r2SCAN meta-GGA run on SrCa5O6 [C2/m, No. 12] finished: computed electronic band gap = 4.10 eV
DD-r2SCANH run on Ba2SH2 [P-3m1], at 6 GPa finished: computed electronic band gap = 3.82 eV
rVV10 run on NiSe2 [P-3m1, No. 164] finished: computed electronic band gap = 0.00 eV
r2SCAN meta-GGA run on Na2LiPSe4 [I-4, No. 82] finished: computed electronic band gap = 1.79 eV
M06-2X run on B7PSb6 [I-4m2, No. 119] finished: computed electronic band gap = 2.75 eV
r2SCAN+rVV10+SOC run on BaSi6N8O [Imm2, No. 44], -1.2% (001) biaxial strain finished: computed electronic band gap = 4.77 eV
DFT (PBEsol) run on ScInAlN3 [P3m1, No. 156] finished: computed electronic band gap = 1.61 eV
rev-vdW-DF2 run on hexagonal close-packed Zr, under +1.5% shear between [11-20] and [0001] finished: computed electronic band gap = 0.00 eV; vs experiment: unstrained Zr (hexagonal, P63/mmc): band gap = 0 eV (a metal, no gap)
HSE06 hybrid DFT run on Hf2TiN [Cmmm, No. 65] finished: computed electronic band gap = 0.00 eV
HSE06 hybrid DFT run on Ba2AuAs [Fm-3m] finished: computed electronic band gap = 0.94 eV
HSE06 hybrid DFT run on Ba2SrW2O9 [R-3m, No. 166], under +1.12% shear between [1-100] and [0001] finished: computed electronic band gap = 4.12 eV
HSE06 hybrid DFT run on Al2PSb [R3m, No. 160], fixed Ga2PSb cell finished: computed electronic band gap = 1.00 eV